| Formula | Space group | System | Functional | Remark | Result |
|---|---|---|---|---|---|
| AlB<sub>3</sub>N<sub>4</sub> | P-4m2, No. 115 | uniaxially strained by -1.5% along [110] | evGW0@r2SCAN | - | computed smallest direct gap 5.228 eV |
| YScIn<sub>2</sub>N<sub>4</sub> (yttrium scandium indium nitride) | P2/m, No. 10 | +2.4% (001) biaxial strain | DFT (PBEsol) | - | energy relative to the unstrained cell 16.58 meV/atom; mean in-plane stress, positive in tension 8.694 GPa |
| InAlB2P4 | Pmm2 | - | r2SCAN meta-GGA | doubtful | mean electron effective mass 0.49 electron masses |
| Zn<sub>2</sub>NiCu intermetallic | P4/mmm, No. 123 | - | r2SCAN+rVV10 | - | formation energy -0.18 eV per atom |